compound; space group; system; functional; lowest plasma energy ħω_p over all polarisations [eV]; principal plasma energy ratio ħω_p,mid/ħω_p,max; reflectivity at 633 nm [%]; localized surface plasmon resonance quality factor −ε1/ε2 at 633 nm; CIE L*; a*
SrTa2Ir2; I4/mmm; wavelength: 633, thickness: 10; r2SCAN; 2.84; 1; 42; 0.00; 70; 3